With PBEsol with a finer k-mesh on r2SCAN+rVV10 geometries, we obtain for the Pt(001)/P4mm-BaTiO₃(001)/Pt(001) junction in short circuit (BaO-terminated, 17 cation planes thick, fcc Pt electrodes lattice-matched to the film, sharp monodomain model, top interface's terminal cations fully replaced by Sr, P pointing down, away from the top interface) (remark: the same calculation in HSE06 missed its lab check) an electron barrier (interface that the polarization points away from) of 0.74 eV, an electron barrier (interface that the polarization points toward) of 1.01 eV, a hole barrier (interface that the polarization points away from) of 1.09 eV and a hole barrier (interface that the polarization points toward) of 0.82 eV.
Calculations on the SiCl₄* → SiCl₃* + Cl* step on RhSi(011) with Si termination, MnP prototype, axes b < a < c, and 10.1 F per nm² preadsorbed (slab area 1.58 × 10⁻¹⁴ cm² per cell) with r2SCAN+rVV10//rev-vdW-DF2 (remark: the same calculation in rev-vdW-DF2 missed its lab check on clean surfaces' barriers; the layer has a lower arrangement that the search missed; the saddle has no imaginary mode on a rigid slab; the surface itself rearranges; counts from the reactant's rearranged layer; the top may be too high, as its layer is in a higher form than the reactant's; may include a further rebuilding of the surface; the saddle is mainly another motion than the bond's breaking) yield an energy of the transition state relative to the gas-phase reactant of 1.71 eV and an energy of the transition state less that on the clean surface, both relative to the gas of 1.19 eV.
Calculations on tellurium on the oxygen site in monoclinic zirconia (charge +1, spin 1/2, on the O site with 3 Zr at a mean 2.09 Å, about C1 symmetry, nucleus: O with 3 Zr at 2.05 to 2.31 Å, 2.64 Å from the atom with the most spin) with PBEsol on HSE06 geometries (remark: this charge is never the stable one) yield an isotropic ¹⁷O hyperfine coupling a of -14.5 MHz, an axial ¹⁷O hyperfine coupling b (A∥ = a + 2b) of -14.6 MHz, a quadrupole coupling eQVzz/h of ¹⁷O of -0.48 MHz and a net spin on the atom (in its Voronoi cell) of 0.099 electrons.
With LAK on r2SCAN geometries, we obtain for an O atom (bonded to 1 In, 1 Ga and 2 Zn; 3.70 Å from the defect) at an O vacancy (charge 0; the missing O was bonded to 1 Ga and 3 Zn; nearest metals Zn at 1.7 Å, Zn at 1.7 Å, Zn at 1.9 Å, Ga at 2.1 Å and Ga at 3.3 Å) in amorphous In-Ga-Zn oxide (In:Ga:Zn = 1:3:6) (remark: such values missed their lab check; a learned potential made the glass) a quadrupole coupling C_Q of ¹⁷O of 2.90 MHz.
Calculations on an In atom (bonded to 5 O; 2.15 Å from the defect) at an O vacancy with one H 3.7 Å away (charge -1; as H on metal; the missing O was bonded to 1 In, 1 Ga and 1 Zn; the metals nearest to the vacant site are In at 2.2 Å, In at 2.6 Å, Ga at 3.3 Å, Zn at 3.6 Å and Ga at 3.8 Å) in In-Ga-Zn oxide (amorphous, 2:1:1 metal atomic ratio) with r2SCAN meta-GGA (remark: not checked against measurements; a learned potential made the glass; it may ionize in a larger cell; metals trap two of the electrons, and in HSE06 such forms are almost never as stable as charge +1; includes a lasting rearrangement of the glass; without the cell's charged background, about 0.2 eV higher per unit of positive charge; with the core hole its sign may differ) yield an initial-state In 1s binding-energy shift (relative to its element's mean in the defect-free film) of 0.45 eV and an initial-state In 1s binding-energy shift (relative to the same atom without the defect) of 0.81 eV.
Calculations on the reaction O-Zr(NEtMe)3* + H2O + H2O → O-Zr(NEtMe)2(OH)* + HNEtMe + H2O (co-reactant's ligand exchange; following O-H* + Zr(NEtMe)4 → O-Zr(NEtMe)3* + HNEtMe; the grafted Zr is bonded to one O and one OH of the surface) on α-cristobalite SiO₂(101) with a single-silanol surface concentration of 4.9 × 10¹⁴ cm⁻² (simulation box cross-sectional area: 1.63 nm2) with r2SCAN+rVV10 (remark: not checked against measurements; other bonds change too) yield a reaction energy (from the separated reactants to the separated products) of -1.59 eV, a reaction energy (from the separated reactants to the adsorbed products, before desorption) of -2.12 eV and a desorption energy of both gaseous products of 0.53 eV.
With RPBE//rev-vdW-DF2, we obtain for the reaction ScCp2Cl(g) + 5/2 SiH3N(CH3)2(g) → ScSi(s) + 25/4 C2H4(g) + SiH3Cl(g) + 5/2 HCN(g) + 1/2 SiH4(g) (remark: this method missed its lab check, putting depositions too far uphill) an electronic reaction energy of 6.39 eV, a reaction free energy with each gas at 1 bar (200 °C) of 0.91 eV, a reaction free energy with each gas at 1 bar (300 °C) of -0.13 eV and a reaction free energy with each gas at 1 bar (400 °C) of -1.17 eV.
Calculations on trigonal Pt₂Al₃ (P3̄m1) with r2SCAN meta-GGA (remark: not checked against measurements) yield a bulk ballistic conductance per area at 300 K (along [01-1-1]) of 0.440 ×10¹⁵ S/m².
With LAK on r2SCAN geometries, we obtain for MgZnO₂, Pmc2₁ phase, with 6.25% of Mg replaced by Ga (1.3 × 10^21 cm^-3) (atomically ordered alloy, neutral dopants on a regular lattice, r2SCAN cell of the dopant-free crystal, SOC off) (remark: the same calculation in HSE06 missed its lab check) a computed change in the band gap (undoped host with as many electrons in jellium) of -0.011 eV, a rise of the absorption edge (undoped host with as many electrons in jellium) of 1.085 eV, an optical effective mass (undoped host with as many electrons in jellium) of 0.504 m_e and a unscreened plasma energy (undoped host with as many electrons in jellium) of 1.90 eV.
With rev-vdW-DF2//r2SCAN+rVV10, we obtain for the etch step (*N)SiF3 + HF(g) + HF(g) → *NH + HF(g) + SiF4(g) (HF breaking the last Si-N back bond, with a second HF as the proton's relay; once the site has reacted with 2 HF) on β-Si3N4(0001) with 6.0 F and 6.0 NH per nm² (1.50 nm² cell) (remark: not checked against measurements) a co-adsorption energy of both molecules before reaction (negative if bound) of -0.81 eV, a reaction energy (from the separated reactants to the separated products) of -0.79 eV, a reaction energy (from the separated reactants to the adsorbed products, before desorption) of -1.33 eV and a desorption energy of both gaseous products of 0.54 eV.
With TASK on r2SCAN geometries, we obtain for diamond (Fd-3m) with Ga on 1.56% of the C sites (2.8×10²¹ cm⁻³) (periodic array of neutral dopants, at the undoped r2SCAN lattice, no spin-orbit coupling) (remark: not checked against measurements; its carriers are neither clearly free nor bound; the valence band edge is ill-defined) a computed mean energy of the impurity band in the gap (above the valence band edge) of 0.23 eV, a computed bottom of the impurity band in the gap (above the valence band edge) of -0.20 eV, a computed top of the impurity band in the gap (above the valence band edge) of 0.65 eV, a filling of the impurity band in the gap of 62 %, a share on Ga of the impurity band in the gap of 18 % and a share on Ga's neighbors of the impurity band in the gap of 27 %.
With r2SCAN+rVV10, we obtain for the reaction SiH4(g) + H* → SiH3* + H2(g) (exchange with a surface group; the molecule's Si atom gives one of its own H atoms to the leaving group, and takes the surface's) at a surface N adatom on InN(0001) 2×2 (N adatoms, H-covered) (slab model with a 1.30 nm² lateral cell) a length of the new Si-N bond in the product of 1.66 Å and a length of the new Si-H bond in the product of 1.49 Å.